According to BLYP, alpha-tungsten carbide (at 12 GPa) has a bulk resistivity × MFP, basal plane of 23.16 10⁻¹⁶ Ω m² and a ρ0λ along c of 28.61 10⁻¹⁶ Ω m².
At the DFT (PBEsol) level, α-titanium in P63/mmc shows a bulk resistivity × MFP, basal plane of 12.39 10⁻¹⁶ Ω m² and a ρ0λ along c of 9.656 10⁻¹⁶ Ω m².
According to DFT (PBE), TiTaGe2 in P4/mmm has a bulk resistivity × MFP, basal plane of 7.198 10⁻¹⁶ Ω m² and a ρ0λ along c of 9.536 10⁻¹⁶ Ω m².
According to DFT (PBEsol), Mo2Ni in P-3m1 (on the lattice of Ru2Ni) has a bulk resistivity × MFP, basal plane of 4.309 10⁻¹⁶ Ω m² and a ρ0λ along c of 14.37 10⁻¹⁶ Ω m².
At the DFT (PBE) level, HfZrCN in P3m1 shows a bulk resistivity × MFP, basal plane of 22.11 10⁻¹⁶ Ω m² and a ρ0λ along c of 8.337 10⁻¹⁶ Ω m².
At the DFT (PBEsol) level, MoCrC2 in P-3m1 (at the lattice parameters of MoVC2) shows a bulk resistivity × MFP, basal plane of 11.79 10⁻¹⁶ Ω m² and a ρ0λ along c of 11.41 10⁻¹⁶ Ω m².
At the DFT (PBE) level, TaHfC2 in P-3m1 shows a bulk resistivity × MFP, basal plane of 12.65 10⁻¹⁶ Ω m² and a ρ0λ along c of 13.98 10⁻¹⁶ Ω m².
According to DFT (PBEsol), MnPtNi in P3m1 (on the lattice of MnFeNi) has a bulk resistivity × MFP, basal plane of 3.925 10⁻¹⁶ Ω m² and a ρ0λ along c of 6.143 10⁻¹⁶ Ω m².
At the DFT (PBE) level, beta1-ZnPd (at the lattice parameters of FePd) shows a bulk resistivity × MFP, basal plane of 10.92 10⁻¹⁶ Ω m² and a ρ0λ along c of 6.988 10⁻¹⁶ Ω m².
According to DFT (PBE), V2CuAl in P3m1 has a bulk resistivity × MFP, basal plane of 9.551 10⁻¹⁶ Ω m² and a ρ0λ along c of 11.80 10⁻¹⁶ Ω m².
At the DFT (PBEsol) level, HfTaMo2 in P4/mmm (at the lattice parameters of TiTaMo2) shows a bulk resistivity × MFP, basal plane of 4.909 10⁻¹⁶ Ω m² and a ρ0λ along c of 4.970 10⁻¹⁶ Ω m².
At the DFT (PBEsol) level, anti-CdI2-type dititanium oxide (at 4 GPa) shows a bulk resistivity × MFP, basal plane of 22.06 10⁻¹⁶ Ω m² and a ρ0λ along c of 10.44 10⁻¹⁶ Ω m².
According to DFT (PBEsol), δ′-niobium mononitride has a bulk resistivity × MFP, basal plane of 24.44 10⁻¹⁶ Ω m² and a ρ0λ along c of 16.72 10⁻¹⁶ Ω m².
At the optB88-vdW level, tantalum ditelluride in R3m shows a bulk resistivity × MFP, basal plane of 13.66 10⁻¹⁶ Ω m² and a ρ0λ along c of 90.67 10⁻¹⁶ Ω m².
At the DFT (PBE) level, ZrGa3 in I4/mmm (on the lattice of TiGa3) shows a bulk resistivity × MFP, basal plane of 14.46 10⁻¹⁶ Ω m² and a ρ0λ along c of 15.54 10⁻¹⁶ Ω m².
At the DFT (PBE) level, VWCN in R3m shows a bulk resistivity × MFP, basal plane of 6.994 10⁻¹⁶ Ω m² and a ρ0λ along c of 28.45 10⁻¹⁶ Ω m².